Calculated properties

We ran GGA-PBEsol on wurtzite AlN co-doped with Ga (8.33% of cation sites) and Gd (8.33% of cation sites) (stress-free, one quasi-random Al40Ga4Gd4N48 cell) (remark: not checked against measurements) and found that its lattice constant a is 3.177 Å and its lattice constant c is 5.071 Å.
When a free-standing (010) slab of monoclinic (P21/c) ZrO2 with 6 cation layers (with 2 HF taken up on each face per 27 Å² cell) is calculated with r²SCAN+rVV10 (remark: not checked against measurements), the surface stress along the cell's 5.13 Å edge (positive if tensile) is -0.89 N/m, the surface stress perpendicular to the cell's 5.13 Å edge (positive if tensile) is -1.19 N/m and the magnitude of the shear surface stress along the cell's 5.13 Å edge is 0.47 N/m.
We ran r²SCAN molecular dynamics on a primary N recoil in aluminium nitride (AlN) (space group No. 186) (wurtzite structure, bonded to 4 Al, 192-atom cell at 0 K, kicked along [-0.37 1 -0.63 0.32], 20° from pointing at a bonded neighbour, on a line that passes 0.7 Å from the Al atom 1.8 Å ahead) (remark: not checked against measurements) and found that its energy stored in the relaxed damage (after a recoil of 39.1 eV) is 9.42 eV and its energy stored in the relaxed damage (after a recoil of 42.8 eV) is 9.49 eV.
When the gas-phase reaction CH3CHNH → CH3CN + H2 is calculated with r²SCAN+rVV10//PBE0-D3(BJ) (remark: the same calculation in ωB97M-V missed its lab check on main-group barriers), the activation enthalpy at 298 K (one step) is 365.8 kJ/mol.
When butylsilane adsorbed on amorphous SiO2 with 4.1×10¹⁴ OH/cm² (1.45 nm² cell) is calculated with HSE06-D3(BJ)//r²SCAN+rVV10 (remark: not checked against measurements; one patch of a glass that a learned potential made; the slab has a lower form), the molecular adsorption energy (negative if bound) is -0.83 eV.
We ran LAK on r²SCAN geometries on a Zn atom (bonded to 4 O and 1 H; to 4 O without the defect; 2.12 Å from the defect) at interstitial H (charge -1; as H on metal; nearest metals Zn at 1.8 Å, In at 2.0 Å, Zn at 2.1 Å, Ga at 3.1 Å and Ga at 3.4 Å) in InGaZnO4 quenched into the amorphous state at 3 K ps⁻¹ (remark: such values missed their lab check; a learned potential made the glass; usually not the lowest form at this charge; includes a lasting rearrangement of the glass) and found that its quadrupole coupling C_Q of ⁶⁷Zn is 32.3 MHz.
When a C atom (bonded to H and 2 O, and to W of the surface) of intact adsorbed HCOOH on clean W(110) surface (coverage 0.88 per nm²) is calculated with r²SCAN ΔSCF on r²SCAN+rVV10 geometries (remark: its lab check passed, but had no case like this), the core-level C 1s binding energy (from the Fermi level, calibrated to one measured line) is 286.36 eV.
When the etch reaction ScF3(s) + 3 HCl(g) → ScCl3(g) + 3 HF(g) of crystalline ScF3 (space group Pm-3m) is calculated with ωB97M-V//r²SCAN+rVV10 (remark: only r2SCAN+rVV10 has a lab check's verdict), the overall reaction energy per atom removed is 4.20 eV.